{"compound": "NdSb2", "space_group": "Cmce", "system": "(201) surface", "method": "r2SCAN+rVV10", "remark": "perhaps lowered by a distortion", "surface energy per unit area [J/m^2]": 0.82}
{"compound": "Cu2CoSiO5", "space_group": "P21", "method": "r2SCAN+U", "formation energy from the elements [eV/atom]": -1.52}
{"compound": "MgCoSiO4", "space_group": "Pnma", "method": "r2SCAN+U", "phonon mean free path at 50% cumulative lattice thermal conductivity at room temperature (BTE, r2SCAN+U) [nm]": 23.5, "four-phonon contribution to the total scattering rate of heat-carrying phonons at room temperature (BTE, r2SCAN+U) [%]": 6.1}
{"compound": "MnFeSn4", "space_group": "I422", "method": "Meep, on r2SCAN", "ER of the wire-grid polarizer (WGP) at 365 nm [dB]": 36.2, "WGP transmission T (λ = 365 nm) [%]": 70}
{"compound": "strontium pyroniobate", "space_group": "Cmcm", "method": "r2SCANh", "ε_inf": 4.27, "lowest optical phonon frequency ω_opt(Γ) [cm⁻¹]": -60, "highest Γ-point phonon frequency including LO–TO splitting [cm⁻¹]": 876}
{"compound": "BaCaCoN2", "space_group": "C2/m", "method": "r2SCAN", "bulk modulus K [GPa]": 58}
{"compound": "Ti5Ga3O", "space_group": "P6_3/mcm", "method": "PBEsol", "bulk modulus K [GPa]": 149}
{"compound": "Bi2Ge3O9", "space_group": "P6_3/m", "method": "r2SCAN", "computed Kane parameter Ep for the transition across the lowest direct bandgap [eV]": 0.00}
{"compound": "LaHfSbO6", "space_group": "P312", "method": "r2SCAN", "lattice contribution to the thermal conductivity at room temperature, maximized over direction (Boltzmann equation, r2SCAN functional) [W m⁻¹ K⁻¹]": 6.74}
{"compound": "Lu2GeI2", "space_group": "R-3m", "method": "G0W0 with spin-orbit coupling", "computed bandgap energy [eV]": 0.76}
{"compound": "maricite-type AgMnVO4", "method": "r2SCAN+U", "wavenumber of the softest optical phonon [cm⁻¹]": 47}
{"compound": "ordered Mg0.5Zn0.5S", "space_group": "Pna2_1", "system": "temperature: 300", "method": "Boltzmann equation in r2SCAN", "average lattice thermal conductivity at room temperature (r2SCAN) [W m⁻¹ K⁻¹]": 12.6, "lattice thermal conductivity along the least conductive direction at room temperature (BTE, r2SCAN) [W m⁻¹ K⁻¹]": 11.75, "κph anisotropy ratio (max/min, 300 K, r2SCAN-BTE)": 1.17, "r2SCAN BTE mode-averaged phonon linewidth normalized by frequency at room temperature [%]": 1.00, "fraction of the phonon thermal conductivity carried by interband tunneling at room temperature (r2SCAN BTE) [%]": 1.00}
{"compound": "(100)-oriented ordered ZnSnSb0.5P1.5 surface", "space_group": "P222_1", "method": "r2SCAN", "surface energy per unit area [J/m^2]": 0.63}
{"compound": "Pd21Ge8", "space_group": "I4_1/a", "method": "r2SCAN", "net spin moment [μB per atom]": 0.00}
{"compound": "Ag3O", "space_group": "P-31m", "system": "wavelength: 633, thickness: 10", "method": "PBEsol", "average C_abs/V of a small sphere in water (λ = 400–700 nm) [μm² per μm³]": 15.8, "average C_abs/V of a small sphere in water (λ = 700–1350 nm) [μm² per μm³]": 4.9, "mean imaginary relative permittivity ε″ due to interband transitions in the 800–2500 nm range": 10.9}
{"compound": "CaCuCd2", "space_group": "Cmcm", "method": "r2SCAN", "bulk modulus K [GPa]": 55}
{"compound": "Cu2SiTe3", "space_group": "Cc", "method": "r2SCAN", "lattice contribution to the thermal conductivity along a at room temperature (Boltzmann transport, r2SCAN functional) [W m⁻¹ K⁻¹]": 6.43, "lattice thermal conductivity along the b axis at room temperature (BTE, r2SCAN) [W m⁻¹ K⁻¹]": 6.09, "lattice thermal conductivity along [001] at room temperature obtained by solving the BTE with r2SCAN force constants [W m⁻¹ K⁻¹]": 6.26, "r2SCAN BTE mean free path Λ50 at 50% thermal conductivity accumulation at room temperature [nm]": 122.9, "isotopically pure average lattice thermal conductivity at room temperature (r2SCAN, BTE) [W m⁻¹ K⁻¹]": 6.32, "four-phonon contribution to the total scattering rate of heat-carrying phonons at room temperature (BTE, r2SCAN) [%]": 12.2}
{"compound": "KScO2", "space_group": "R-3m", "method": "r2SCAN", "D_calc [g cm⁻³]": 3.53, "E_hull (compound itself excluded from the hull) [meV/atom]": -108, "cohesive energy per atom [eV/atom]": 5.66, "experiment": "density = 3.46 g/cm³ (α-NaFeO2 type, powder)"}
{"compound": "rock-salt BaTe", "space_group": "Fm-3m", "method": "Boltzmann equation in r2SCAN", "fraction of the phonon thermal conductivity carried by interband tunneling at room temperature (r2SCAN BTE) [%]": 0.54, "κph anisotropy ratio (max/min, 300 K, r2SCAN-BTE)": 1.00, "lattice thermal conductivity along the least conductive direction at room temperature (BTE, r2SCAN) [W m⁻¹ K⁻¹]": 8.36, "mode-averaged phonon linewidth normalized by frequency at room temperature with the r2SCAN meta-GGA [%]": 1.0, "orientation-averaged phonon thermal conductivity at room temperature from r²SCAN Boltzmann transport calculations [W m⁻¹ K⁻¹]": 8.36}
{"compound": "In4Sb2Se9", "space_group": "P-3c1", "method": "AMSET without the carriers' screening of phonons (r2SCAN's bands fitted to HSE06's, with spin-orbit coupling)", "μe (AMSET, 300 K) [cm² V⁻¹ s⁻¹]": 253, "(S²σ)_max (n-type, T = 300 K, AMSET) [μW/(cm K²)]": 3.2, "AMSET thermopower at n = 10¹⁹ cm⁻³ and T = 300 K [μV/K]": -99, "maximum figure of merit zT under electron doping at room temperature using an assumed lattice thermal conductivity": 0.09, "electron mobility μe at room temperature along the second-highest-mobility axis (AMSET) [cm² V⁻¹ s⁻¹]": 257, "intrinsic electron–polar-phonon scattering rate at room temperature [per ps]": 41.9}
{"compound": "Hg3SbBr2Cl", "space_group": "Pm", "method": "r2SCAN+rVV10", "m*e along the lightest axis [m₀]": 0.07, "electron effective mass in the heaviest direction [m₀]": 0.80, "conduction-band density of states effective mass [m₀]": 0.24, "interband spacing to the next-higher band at the electron band edge [eV]": 0.89, "minimum interband spacing to the next-higher band over near-edge electron states [eV]": 0.81, "magnitude of the exchange splitting of the conduction band edge [eV]": 0.00}
{"compound": "L10 TiGa", "method": "r2SCAN", "transport spin polarisation Pt (negative for minority spin) [%]": 0.00, "ħω_p (minimum over directions) [eV]": 4.44, "ħω_p (largest principal component) [eV]": 5.31, "electron mean free path–resistivity product λρ_0 [10⁻¹⁶ Ω m²]": 9.9, "resistivity–mean free path product along the most favorable axis [10⁻¹⁶ Ω m²]": 8.9, "ρλ along the worst axis [10⁻¹⁶ Ω m²]": 12.7}
{"compound": "HfZn", "space_group": "Pm-3m", "method": "r2SCAN+rVV10", "formation energy from the elements [eV/atom]": -0.24}
{"compound": "Ta5Se2", "space_group": "I4/mmm", "method": "r2SCAN+rVV10", "formation energy from the elements [eV/atom]": -0.47}
{"compound": "La4Ti5Si4O22", "space_group": "C2/m", "method": "r2SCAN", "D_calc [g cm⁻³]": 4.93, "E_hull (compound itself excluded from the hull) [meV/atom]": -3, "cohesive energy per atom [eV/atom]": 6.83}
{"compound": "Sc2Pt3Ga5", "space_group": "Cmc21", "method": "r2SCAN", "superconducting gap variation over the Fermi surface (r2SCAN) [%]": 34, "ξ_clean (r²SCAN) [nm]": 330, "intrinsic London penetration depth calculated with r²SCAN [nm]": 65, "λep⟨(ħω)²⟩ [meV²]": 118, "Allen-Dynes logarithmic average frequency ωln calculated with the r2SCAN functional [meV]": 10.1}
{"compound": "LaCuAl6", "space_group": "P4/mmm", "method": "r2SCAN", "D_calc [g cm⁻³]": 3.95, "E_hull (compound itself excluded from the hull) [meV/atom]": 10, "cohesive energy per atom [eV/atom]": 4.00, "DOS at the Fermi level [per eV per atom]": 0.25}
{"compound": "LaAg10Al2", "space_group": "Fmmm", "method": "r2SCAN", "volume per atom [Å3/atom]": 18.6}
{"compound": "copper(II) metavanadate", "space_group": "P-1", "method": "Boltzmann equation in the hybrid HSE06", "HSE06 BTE fraction of phonon thermal conductivity arising from intermode tunneling at room temperature [%]": 9.14, "average fractional linewidth Γ/ω at room temperature from the HSE06 phonon BTE [%]": 3.01}
{"compound": "Y6Al2N", "space_group": "Fm-3m", "method": "anisotropic Eliashberg theory in r2SCAN", "anisotropic Eliashberg Tc (r2SCAN, with any spin-orbit correction) [K]": 5.2}
{"compound": "Ca4SbBr5", "space_group": "C2/m", "method": "r2SCAN+rVV10", "D_calc [g cm⁻³]": 3.48, "E_hull (compound itself excluded from the hull) [meV/atom]": 15, "cohesive energy per atom [eV/atom]": 3.94}
{"compound": "Sr3Ga3Al", "space_group": "Imm2", "system": "spin-orbit: if heavy", "method": "isotropic Eliashberg theory in r2SCAN", "isotropic Eliashberg Tc [K]": 1.0}